Computed values

ωB97M-V/SMD//B3LYP-D4 run on second transition state in the aqueous cleavage of the Si-F bond of Si(OSiH3)3-F (a cluster model of fluorinated SiO2) by acid hydrolysis with H3O⁺, 3 further explicit waters, etchant at 1 mol/L, associative path; at this point: Si-F breaks and 2 H transfers finished: Wiberg index of the scissile Si–F bond to the leaving group = 0.16, q_IAO(central Si) = 1.93 e, IAO partial charge of the leaving fluorine atom = -0.57 e
LAK + Boltzmann transport with a constant mean free path run on CaRu2Ge2 (I4/mmm), r2SCAN structure (remark: the same calculation in r2SCAN missed its lab check; so anisotropic that a polycrystal's value can lie far from the mean) finished: apparent carrier concentration from the magnitude of the mean Hall coefficient at 295 K = 0.749 ×10²² cm⁻³, carrier Hall mobility normalised to a mean free path of 1 nm at 295 K = 3.49 cm² V⁻¹ s⁻¹